r2SCAN on HSE06 geometries predicts that the Li–O complex (Li_Al–O_N) in AlN (charge +1, spin 1, about Cs symmetry, nucleus: Al with 4 N at 1.87 to 1.92 Å, 1.92 Å from the atom with the most spin, mean of 2 alike) has a ²⁷Al quadrupolar coupling constant of 5.66 MHz and a spin density integrated over the atom's Voronoi cell of 0.000 electrons.